SiO<sub>2</sub>(101) (α-cristobalite, 4.9 single silanols/nm²), band of the O-H stretch of hydrogen-bonded OH bonded to Si (the 2nd highest in wavenumber of 3 such; one mode per cell) at the reacting site after the step O-SiMe3* + Sn(NMe2)4 → O-Sn(NMe2)3* + SiMe3(NMe2) (earlier: SiMe3(NMe2) binds at O-H and loses NMe2 as HNMe2), 1.6 nm² per periodic cell / rev-vdW-DF2 (remark: the product may have lower forms) / average length of the bonds undergoing the stretching vibration: 1.002 Å
cleavage of the Ge-H bond of GeH<sub>2</sub>(SiH<sub>3</sub>)-H (a cluster model of SiGe) by F⁻ with NH<sub>4</sub>⁺ in aqueous solution, 3 additional explicit water molecules, 1 M preassociated etchant, direct pathway without adduct formation / PBE0-D3(BJ)/SMD//B3LYP-D4 (remark: this method missed its lab check) / Gibbs free energy of the reactant complex relative to the separated reactants at 25 °C: 30.3 kJ/mol / activation free energy ΔG‡ for Ge–H scission with Ge–F bond formation and H transfer at 25 °C (referenced to infinitely separated reactants): 139.3 kJ/mol / free energy of the product complex with respect to the isolated reactants at 25 °C: 55.5 kJ/mol
perovskite SrTiO3 with 1 Bi for Sr and 1 Na for Sr in 8 formula units, lowest arrangement found, stress-free, space group P1, pseudocubic axes a ≤ b ≤ c / PBEsol on r2SCAN+rVV10 geometries (remark: not checked against measurements; functionals give different space groups) / site-averaged aa component of the Sr Born effective charge tensor: 2.49 e / average Sr Born charge Z* parallel to b: 2.54 e / mean Z*<sub>cc</sub>(Sr): 2.64 e / site-averaged aa component of the Na Born effective charge tensor: 1.26 e / average Na Born charge Z* parallel to b: 1.18 e / mean Z*<sub>cc</sub>(Na): 1.19 e
Mo(100) slab, initially bare, with Br surface coverage of 10.1 atoms per square nanometre, removal of one surface atom as MoBr4(g), 0.79 nm² slab cell / r2SCAN+rVV10 (remark: not checked against measurements; an upper bound; r2SCAN+rVV10's magnetism here may be an artefact) / minimum removal energy over the sites sampled, any ligands coming from the surface: 5.57 eV
gas-phase dissociative electron attachment e⁻ + Se(OH)(OtBu) → Se(OtBu)⁻ + OH / r2SCAN-D4//ωB97X-D3(BJ) (remark: not checked against measurements) / thermochemical threshold at 0 K: 1.06 eV
2H-MoS<sub>2</sub> (P63/mmc) substitutionally doped with iodine to 7.7×10²⁰ cm⁻³ (2.08% of the sulfur sites), ordered uncharged dopants in a bulk layered crystal, r2SCAN+rVV10-optimized lattice of the undoped material, spin-orbit effects ignored / TASK on r2SCAN+rVV10 geometries (remark: not checked against measurements; its carriers are neither clearly free nor bound) / ΔE<sub>V</sub> on doping (host-core aligned): -0.008 eV / VBM spectral weight: 98 % / I character of the VBM: 0.2 % / valence-band-edge spin splitting ΔE<sub>v</sub> (minority − majority): 0.028 eV
amorphous In-Ga oxide (In:Ga = 2:1), O atom (bonded to 2 In and 1 Ga; 2.79 Å from the defect) at an O vacancy (charge 0; the missing O was bonded to 4 In; nearest metals In at 1.7 Å, In at 1.9 Å, In at 2.3 Å, In at 2.4 Å and Ga at 3.5 Å) / r²SCAN (remark: not checked against measurements; a learned potential made the glass; it may ionize in a larger cell; with the core hole its sign may differ) / initial-state chemical shift of the O 1s binding energy from its mean in the defect-free film: -0.31 eV / initial-state oxygen 1s core-electron binding energy minus that of the same atom without the defect: 0.05 eV
pristine (001) facet of C54-type TiSi<sub>2</sub>, surface Si atom (bonded to 4 Ti and Si, and to Ti of the adsorbate; level with the adsorbate-free surface's top heavy atom; one of 2 alike) beside intact adsorbed Ti(OiPr)4, adsorption density 0.64 nm⁻² / RPBE ΔSCF on r2SCAN+rVV10 geometries (remark: its lab check passed, but had no case like this; the thin slab distorts; the surface is metastable, as it has a lower form) / BE(Si 2p3/2) relative to the Fermi edge with single-line experimental calibration: 99.01 eV / Si 2p3/2 BE shift from the substrate signal: -0.07 eV
beta-Si3N4 (P63/m), Mg on Si's site next to P on Si's site, charge 0, spin 1/2, about C1 symmetry, nucleus: Mg with 4 N at 1.92 to 2.00 Å, part of the defect, 2.0 Å from the atom with the most spin / r2SCAN on HSE06 geometries (remark: the isotropic part lacks core polarization) / isotropic part of the ²⁵Mg hyperfine tensor: 2.76 MHz / ²⁵Mg axial hyperfine parameter b (A∥ = a + 2b): -0.14 MHz
nickel silicide (NiSi) (Pnma, #62), freestanding 1.28 nm thick membrane with (100) surface orientation, made, 20-atomic-layer slab, both surfaces Si-terminated, unrelaxed spacing of 0.87 Å to the subsurface Ni layer, ordered F adlayer (5.4 atoms/nm²) on the top surface, T = 300 K, transport along [010] / RPBE on rescaled r2SCAN geometries (remark: not checked against measurements) / conductance per unit width in the ballistic limit (Fermi energy shifted by -0.2 eV): 9.23 G₀/nm / conductance per unit width in the ballistic limit (Fermi energy shifted by -0.1 eV): 9.19 G₀/nm / conductance per unit width in the ballistic limit (Fermi energy shifted by +0.1 eV): 7.99 G₀/nm / conductance per unit width in the ballistic limit (Fermi energy shifted by +0.2 eV): 8.32 G₀/nm
rutile GeO<sub>2</sub>, Ta substituting for Ge, total magnetization (μB): 0 for q = +1, 1 for q = 0 / HISS / offset ΔQ of the potential energy curve minima for charge states +1 and 0: 1.07 amu^½ Å / largest atom displacement on changing charge state, +1/0: 0.07 Å
amorphous gallium-zinc oxide (2:1 Ga:Zn), O atom (bonded to 2 Ga and 1 Zn at 1.83 to 2.01 Å) (the higher in coupling of 2 such), quenched sample no. 8, free of defects / LAK on r2SCAN geometries (remark: such values missed their lab check; a learned potential made the glass) / oxygen-17 quadrupolar coupling C_Q: 5.48 MHz
single Pb adatom on monolayer WSe<sub>2</sub> / r2SCAN+rVV10 / d<sub>min</sub>(adatom–Se) at the saddle point of the lowest-energy hopping path: 3.20 Å / transition-state height above the clean surface's topmost atom, for the lowest-barrier hop: 2.71 Å / Bader charge at the transition state for the most favourable hop: 0.20 e / adatom local spin magnetic moment, magnitude, by Hirshfeld analysis at the saddle of the minimum-barrier hop: 1.48 Bohr magnetons
interstitial H near the interface of monoclinic ZrO2(001) on amorphous SiO2, 0.4 Å into the amorphous SiO2 from interface 1, bonded to 1 O at charge +1, bonded to 2 Zr at charge -1, Fermi level at the VBM of monoclinic ZrO2, against H2 molecules / HSE (remark: one site in one model; its depth differs with its charge; not checked against measurements) / formation energy (q = -1): 4.74 eV
fluorite CaF<sub>2</sub>, Na–Na complex (Na<sub>Ca</sub>–Na<sub>Ca</sub>), ground-state structure at each charge state q / r²SCAN (remark: the spin is unsure; not checked against measurements) / Ω<sub>rel</sub> for q = +1 with E<sub>F</sub> at the valence-band maximum: 5.3 Å^3 / relaxation volume in charge state +1 with the Fermi level at the conduction band minimum: 16.1 Å^3
Cl_O defect in a-In-Ga-O (In/Ga = 1/2), O site, originally CN = 4 with r(O–Ga) = 1.88, 1.94, 2.03, 2.07 Å / r²SCAN (remark: a learned potential made the glass; not checked against measurements; one site in one model; includes a lasting rearrangement of the glass) / V_O filling energy per ½Cl<sub>2</sub> (charge 0 vacant, +1 occupied, ε<sub>F</sub> at the CBM, negative if energy is released): -1.04 eV / V_O filling energy per ½Cl<sub>2</sub> (charge +2 vacant, +1 occupied, ε<sub>F</sub> at the CBM, negative if energy is released): -1.10 eV
the reaction AlCl3* → AlCl2* + Cl* on Al/Rh-terminated RhAl(110) precovered with 11.9 F per nm², 1.01 nm² cell / harmonic transition-state theory on optB88-vdW//rev-vdW-DF2 (remark: the same calculation in rev-vdW-DF2 missed its lab check on clean surfaces' barriers; the surface itself rearranges; the layer rearranges into a lower form than its reference; an adsorbed state may be short-lived; it may split as it lands; counts from the reactant's rearranged layer; may include a further rebuilding of the surface; may be too fast, as any rise to the separated fragments isn't counted) / log₁₀ of the forward rate constant k<sub>f</sub> (s⁻¹) at 200 °C: 12.1 / log₁₀ of the forward rate constant k<sub>f</sub> (s⁻¹) at 300 °C: 12.2 / log₁₀ of the forward rate constant k<sub>f</sub> (s⁻¹) at 400 °C: 12.3
anatase (TiO<sub>2</sub>), vanadium substituting for Ti, total magnetization (μB): 1 for q = +2, 0 for q = +1 / HSE06 + one-dimensional multiphonon theory (remark: the same atoms are lower as another defect; other routes probably dominate; such values missed their lab check badly, and real capture can be far faster) / direct non-radiative multiphonon capture cross-section for electrons at room temperature, defect initially in charge state +2: 4.4e-19 cm² / direct non-radiative multiphonon capture cross-section for electrons at 150 K, defect initially in charge state +2: 1.2e-19 cm² / direct non-radiative multiphonon capture cross-section for electrons at 450 K, defect initially in charge state +2: 2e-18 cm² / electron capture coefficient C<sub>n</sub> at room temperature by direct multiphonon capture, initial charge state +2: 5.6e-12 cm³/s / E<sub>σ</sub> for electron capture near 300 K, initial charge state q = +2: 0.08 eV
third TS in the aqueous-phase cleavage of the Si-N bond of SiF<sub>3</sub>-N(SiH<sub>3</sub>)<sub>2</sub> (a cluster model of silicon nitride) by F⁻ ion, 4 further explicit waters, etchant at 1 mol/L, associative path; at this point: 3 H transfers / ωB97M-V/SMD//B3LYP-D4 / Si-N WBO (bond to leaving group): 0.52 / IAO net charge q(Si) of the central atom: 1.92 e / net atomic charge of the leaving N from IAO population analysis: -1.30 e
luzonite-type Ga<sub>3</sub>AlAs<sub>4</sub>, Fe substituting for Ga, chemically ordered alloy / DD-RSH-CAM (remark: less sure for a partly filled d or f shell; this method missed its lab check) / ε(0/-1) − E<sub>v</sub>: 0.49 eV / E<sub>c</sub> − ε(0/-1): 1.40 eV
clean bixbyite In<sub>2</sub>O<sub>3</sub>(111) surface, surface In atom (bonded to 5 O, and to Br of the adsorbate; 0.9 Å below the adsorbate-free surface's top heavy atom; one of 2 alike) beside reacted HBr (split into Br (on In) and H (on O)), adsorption density 0.56 nm⁻² / r2SCAN+rVV10 (remark: other products may be lower) / smallest bonded In–O distance: 2.13 Å / longest In-O bond distance: 2.29 Å / In–Br bond length to the adsorbate: 2.81 Å
EtOH adsorbed on bare α-Al2O3(1-102), non-dissociative adsorption, θ = 0.82 nm⁻² / RPBE-D3//r2SCAN+rVV10 / E<sub>slab</sub>+ads − E<sub>slab</sub> − E<sub>ads</sub>,free: -1.66 eV
pristine Cu<sub>2</sub>O(111), surface Cu atom (bonded to 2 O; 1.1 Å below the adsorbate-free surface's top heavy atom; one of 2 alike) beside reacted AlMe3 (split into CH3Al (on O), CH3 (on O) and CH3CuO (with CuO from the slab, with no bond to the surface)), adsorption density 0.81 nm⁻² / PBEsol ΔSCF on r2SCAN+rVV10 geometries (remark: its lab check passed, but had no case like this; another termination may be more stable; the surface is metastable, as it has a lower form; includes a rearrangement of the slab; its calibration, in a metal, may not carry over; other products may be lower; less sure for a transition metal in a compound) / Cu 2p3/2 core-level binding energy (CLBE, from the surface's pre-adsorption vacuum level, aligned to one measured peak): 937.54 eV
gas-phase reaction CuCp(PF3) → CuCp + PF3 / a collision-limit estimate on PBE0-D3(BJ) (remark: not checked against measurements) / log10 of an upper bound on the high-pressure rate constant in s⁻¹ at 200 °C: -2.3 / log10 of an upper bound on the high-pressure rate constant in s⁻¹ at 300 °C: 1.3 / log10 of an upper bound on the high-pressure rate constant in s⁻¹ at 400 °C: 3.9
second intermediate in the aqueous cleavage of the Si-N bond of Si(NH2)2(OH)-NH2 (a cluster model of silicon nitride) by HF with H3PO4, 3 further explicit waters, etchant at 1 mol/L, its parts already together, associative path; at this point: adduct / B3LYP-D4/C-PCM / Si–N distance to the leaving group: 1.985 Å / new-bond length d(Si–F): 1.708 Å / angle of the new bond relative to the bond to the leaving group: 178 °
hafnium silicide (HfSi<sub>2</sub>) (Cmcm, #63), freestanding 3.89 nm thick membrane with (010) surface orientation, made, slab of 26 atomic planes cleaved to leave Si 2.10 Å above the underlying Hf plane on each face, conduction along [100] at 300 K / PBEsol + non-self-consistent spin-orbit coupling on rescaled r2SCAN geometries (remark: not checked against measurements) / conductance per unit width in the ballistic limit (Fermi energy shifted by -0.2 eV): 17.0 G₀/nm / conductance per unit width in the ballistic limit (Fermi energy shifted by -0.1 eV): 16.7 G₀/nm / conductance per unit width in the ballistic limit (Fermi energy shifted by +0.1 eV): 17.6 G₀/nm / conductance per unit width in the ballistic limit (Fermi energy shifted by +0.2 eV): 19.8 G₀/nm
Ti (P6<sub>3</sub>/mmc, #194), freestanding 0.46 nm thick membrane with (0001) surface orientation, made, 2-layer slab / r²SCAN (remark: magnetic here, unlike the bulk, perhaps spuriously) / relaxed interlayer distance between layers 1 and 2 from the top: 2.141 Å
monoclinic HfO<sub>2</sub>, Ba–Nb complex (Ba<sub>Hf</sub>–Nb<sub>Hf</sub>), charge -1, atom: Ba with 8 O at 2.36 to 3.36 Å, part of the defect / HSE06 ΔSCF on r2SCAN geometries (remark: such values missed their lab check, which had only other elements) / Ba 3d core-level binding energy shift relative to substitutional Ba on the Hf site in charge state -2: 0.34 eV
T4-type C adatom (directly above a second-layer C) with a dangling bond backed by three Si, near SiO<sub>2</sub> on the polar faces of 4H-SiC, 0.5 Å into the amorphous SiO2 from interface 1, the Si face, (0001), of 4H-SiC against SiO2, total charge 0, reaction: C• + HF → C-F + H / r²SCAN (remark: one path at one site in one model; a route with other bond changes is lower; the released atom ends up bonded, not free; an end point may not be fully relaxed; more than one step, with one saddle converged; the path dips below its start; only H's modes are counted; not checked against measurements) / zero-point energy of the transition state minus that of the reactant state, with hydrogen: -0.115 eV / ΔE<sub>ZPE</sub>‡ (forward, D): -0.082 eV / ZPE correction to the reverse activation energy (H): -0.074 eV / zero-point correction to the reverse barrier with deuterium: -0.052 eV / ZPE correction to the reaction energy (H): -0.042 eV / change in reaction energy due to zero-point energy, deuterated: -0.029 eV
shorted FeCAP made of (001)-oriented Pca21 Hf<sub>0.5</sub>Zr<sub>0.5</sub>O<sub>2</sub> and (111)-oriented, nitrogen-terminated TiN electrodes, 8 cation planes thick, ordered alloy, rock-salt TiN strained to fit the film, abrupt single-domain model, polarization counted from cubic fluorite, with 1/2 O added for each outermost cation at its top interface / PBEsol on r2SCAN+rVV10 geometries (remark: not checked against measurements; an electrode reconstructed) / shift in the average of the top and bottom electron barriers on switching the polarization from down to up: -1.22 eV / energy per unit area for upward polarization relative to downward: 0.93 J/m²
3C-GaP, Si–vacancy complex (Si<sub>Ga</sub>–V<sub>P</sub>), charge +1, spin 1/2, about Cs symmetry, nucleus: Ga with 4 P at 2.35 to 2.39 Å, 3.91 Å from the atom with the most spin, mean of 2 alike / PBEsol on HSE06 geometries (remark: this charge is never the stable one) / spin density integrated over the atom's Voronoi cell: 0.024 electrons
substitutional In on the As site near the In-terminated InAs(001) surface covered with HfO<sub>2</sub>, 5.0 Å into the InAs from interface 2, the lower cation-terminated (001) face of InAs against HfO2, at a site bonded to 4 In / HSE (remark: one site in one model; includes a wider rearrangement of the stack; its depth differs with its charge; this method missed its lab check) / disproportionation energy U_eff for 2 D^q → D^(q+1) + D^(q−1), q = +3: -0.26 eV